At the r2SCAN meta-GGA level, Hf on In's site next to a vacancy of Ga in InGaZnO4 [P2/m] (Ga and Zn ordered in rows, charge -2, on the In site with 6 O at 2.15 to 2.21 Å, atom: Hf with 7 O at 1.97 to 2.41 Å, part of the defect) shows a ground-state q_Bader(Hf) of 2.62 e.
According to transition-state theory on HSE06-D3(BJ)//r²SCAN+rVV10, bis(ethylcyclopentadienyl)ruthenium adsorbed on a full inhibitor layer of butyl(dimethylamino)dimethylsilane (bound by SiMe2(nBu)(NMe2) + H* → SiC6H15* + C2H7N; 0.7 per nm²) on methyl-terminated amorphous SiO2 with residual OH (2.8 Si-CH3 and 1.4 OH per nm²), a model of SiOCH (1.45 nm² supercell, gas pressure 10 Pa) (remark: not checked against measurements; one patch of a glass that a learned potential made; the slab may have a lower form; with estimated vibrations) has a log10(θ) at adsorption-desorption equilibrium for the intact molecule, 250 °C, reactions ignored of -7.7.